Crystal & Symmetry & Case & Functional & Remark & Result \\
\hline
C$_{2}$Cs$_{2}$Pt & P$\bar{3}$m1 & uniaxial strain ∥ [0001]: +4.5% & SCAN & - & electron effective mass 0.42 mₑ \\
Sr$_{2}$CrReO$_{6}$ (strontium chromium rhenium oxide) & Fm$\bar{3}$m & biaxial ε$_{∥}$ = -3.6%, (111) plane & DFT-PBEsol & doubtful & V/N 11.2 Å³/atom \\